First-principles data

Task: estimate the r2SCAN+rVV10 result for AlMe2Cl adsorbed on GaN(0001), with H on three in four of the top Ga atoms (undissociated, 0.95 molecules/nm²) (remark: the slab has an unscreened polarization field; a bond of the surface opens).
Answer: min. d(Cl–Ga), adsorbate Cl to surface Ga 2.40 Å, min. d(C–Ga), adsorbate C to surface Ga 2.25 Å, min. d(Al–H), adsorbate Al to surface H 1.70 Å, largest Δd(Al-Cl) on adsorption 0.116 Å, largest Δd(Al-C) on adsorption 0.075 Å and largest Δd(C-H) on adsorption 0.012 Å

Q: What does r2SCAN+rVV10 give for AlMe2Cl adsorbed on fluorinated β-Ga2O3(010), with 2.9 terminal F and 8.7 bridging F per nm² (undissociated, 0.73 molecules/nm²) (remark: the surface is metastable, as it has a lower form; at best metastable, as a reacted form is lower in r2SCAN+rVV10)?
A: The min. d(Cl–Ga), adsorbate Cl to surface Ga is 2.45 Å, the min. d(C–Ga), adsorbate C to surface Ga is 2.15 Å, the min. d(Al–F), adsorbate Al to surface F is 1.72 Å, the largest Δd(Al-C) on adsorption is 0.142 Å, the largest Δd(Al-Cl) on adsorption is 0.105 Å and the largest Δd(C-H) on adsorption is 0.010 Å.

Task: estimate the r2SCAN+rVV10 result for SiH₂Cl₂/GaAs(110), clean surface (undissociated, 0.74 molecules/nm²) (remark: at best metastable, as a reacted form is lower in r2SCAN+rVV10).
Answer: min. d(Cl–Ga), adsorbate Cl to surface Ga 2.87 Å, largest Δd(Si-Cl) on adsorption 0.036 Å and largest Δd(Si-H) on adsorption -0.005 Å

Task: estimate the r2SCAN+rVV10 result for TiCl₄/GaP(110), clean surface (undissociated, 0.80 molecules/nm²).
Answer: min. d(Cl–Ga), adsorbate Cl to surface Ga 2.44 Å, min. d(Ti–P), adsorbate Ti to surface P 2.42 Å and largest Δd(Ti-Cl) on adsorption 0.240 Å